First-principles data

the gas-phase reaction CdEt2 → CdHEt + C2H4; transition-state theory on ωB97M(2)//PBE0-D3(BJ) (remark: not checked against measurements); log10 k_uni (s⁻¹) in the high-pressure limit at 200 °C: -10.8; log10 k_uni (s⁻¹) in the high-pressure limit at 300 °C: -6.6; log10 k_uni (s⁻¹) in the high-pressure limit at 400 °C: -3.6
gas-phase reaction GeH3(nPr) → GeH4 + propene; transition-state theory on ωB97M(2)//ωB97M-V (remark: not checked against measurements); log10 k_uni (s⁻¹) in the high-pressure limit at 200 °C: -24.8; log10 k_uni (s⁻¹) in the high-pressure limit at 300 °C: -18.1; log10 k_uni (s⁻¹) in the high-pressure limit at 400 °C: -13.4